| Compound | Symmetry | System | Functional | Remark | Result |
|---|---|---|---|---|---|
| tetragonal V₂Nb₅ | #139 | -2.4% biaxial strain in the (001) plane | r²SCAN | - | E(ε) − E(0) 17.06 meV atom⁻¹; avg. in-plane stress (+ = tension) -6.642 GPa |
| trigonal BiMgKI₆ | #149 | +1.5% biaxial strain in the (0001) plane, other dimensions held | GGA-PBEsol | - | E(ε) − E(0) 2.096 meV atom⁻¹; avg. in-plane stress (+ = tension) 0.514 GPa |
| orthorhombic C₆H₅I₂N | #19 | +1% biaxial strain in the (010) plane | CHGNet 0.3.0+D3(BJ) (machine-learned potential) | doubtful: it relaxed to a cell whose proportions differ from the given one's by over 8% | E(ε) − E(0) 0.076 meV atom⁻¹; avg. in-plane stress (+ = tension) 0.077 GPa |
| tetragonal Al₄Cr₃ | #139 | -2.4% biaxial strain in the (001) plane, other dimensions held | GGA-PBEsol | - | E(ε) − E(0) 18.46 meV atom⁻¹; avg. in-plane stress (+ = tension) -9.675 GPa |
| monoclinic HgZn₃Mg₆S₂Te₈ | #8 | -1% biaxial strain in the (100) plane | PET-MAD-S 1.6+D3(BJ) (machine-learned potential) | - | E(ε) − E(0) 1.459 meV atom⁻¹; avg. in-plane stress (+ = tension) -0.800 GPa |
| tetragonal Rh₄HfLa₂Ge₃ | #115 | -2% biaxial strain in the (100) plane | MACE-MPA-0 (machine-learned potential) | - | E(ε) − E(0) 8.164 meV atom⁻¹; avg. in-plane stress (+ = tension) -3.455 GPa |
| tetragonal Ga₂Fe₅Si | #139 | +0.75% biaxial strain in the (001) plane | GGA-PBEsol | - | E(ε) − E(0) 1.236 meV atom⁻¹; avg. in-plane stress (+ = tension) 2.613 GPa |
| orthorhombic AuZnRbTe₂ | #67 | -1.2% biaxial strain in the (010) plane | r²SCAN | - | E(ε) − E(0) 1.078 meV atom⁻¹; avg. in-plane stress (+ = tension) -0.392 GPa |
| Cd2HfTiO6 | R3 | -3% uniaxial strain along [0001] | r²SCAN | - | E(ε) − E(0) 5.703 meV atom⁻¹; applied uniaxial stress (σ > 0 for tension) -4.639 GPa |
| MgHg3Se3Te | P3m1 | +3% biaxial strain in the (11-20) plane, other dimensions held | r²SCAN | - | E(ε) − E(0) 16.24 meV atom⁻¹; avg. in-plane stress (+ = tension) 2.734 GPa |
| C4H4GaI3N2 | P-1 | +1.6% biaxial strain in the (001) plane | rVV10 | - | E(ε) − E(0) 0.523 meV atom⁻¹; avg. in-plane stress (+ = tension) 0.263 GPa |
| tetragonal ZnNi₃La₂Sb₄ | #115 | +1% uniaxial strain along [110], other dimensions held | GGA-PBEsol | - | E(ε) − E(0) 0.491 meV atom⁻¹; applied uniaxial stress (σ > 0 for tension) 1.341 GPa |